First-principles data

a free-standing (112) film of 8 cation layers cut from tetragonal (P42/nmc) HfO2, indexed on a 3.6 × 3.6 × 5.2 Å cell, at +1.5% biaxial strain, bare by r2SCAN+rVV10 (remark: not checked against measurements) → σ11 for bulk material strained to match the film (axis 1 along the 5.12 Å in-plane cell edge, tension positive) 7.11 GPa, transverse in-plane stress in an equally strained bulk crystal (⊥ to the cell's 5.12 Å side, tension taken as positive) 1.35 GPa, magnitude of the in-plane shear stress along the 5.12 Å cell edge in the bulk crystal at the same strain 0.05 GPa